{"formula": "N28 Si13 Ti1 W7", "sg": "R3", "xc": "r2SCAN meta-GGA", "bulk modulus B [GPa]": 106}
{"formula": "radium osmium oxide (Ra₂OsO₆)", "sg": "Fm3̄m", "xc": "r2SCAN meta-GGA", "bulk modulus B [GPa]": 60}
{"formula": "Ba2PtAu2", "sg": "Cmcm", "xc": "DFT (PBEsol)", "bulk modulus B [GPa]": 47}
{"formula": "indium aluminum chloride (InAl₂Cl₇)", "sg": "C2", "xc": "r2SCAN meta-GGA", "bulk modulus B [GPa]": 6}
{"formula": "silver iridium oxide (AgIrO₃)", "sg": "Pmma", "xc": "r2SCAN meta-GGA", "bulk modulus B [GPa]": 147}
{"formula": "tin dioxide", "sg": "P2₁/c", "xc": "r²SCAN+rVV10", "bulk modulus B [GPa]": 201, "observed": "SnO2 (P42/mnm): bulk modulus 205 GPa"}
{"formula": "Nb29 S4 Se6", "sg": "C2/m", "xc": "r2SCAN meta-GGA", "bulk modulus B [GPa]": 96}
{"formula": "RhAs", "sg": "Pnma", "xc": "DFT-LDA", "bulk modulus B [GPa]": 193}
{"formula": "Ge2 Hf1 Ni4 Sc2 Si2", "sg": "Immm", "xc": "r2SCAN meta-GGA", "bulk modulus B [GPa]": 156}
{"formula": "scandium niobium carbide (ScNbC₂)", "sg": "R3̄m", "xc": "r2SCAN meta-GGA", "bulk modulus B [GPa]": 235}
{"formula": "CH", "sg": "P-3m1", "xc": "r²SCAN+D4", "bulk modulus B [GPa]": 80}
{"formula": "Cs2Te2", "sg": "Pbam", "xc": "r²SCAN+rVV10", "bulk modulus B [GPa]": 16}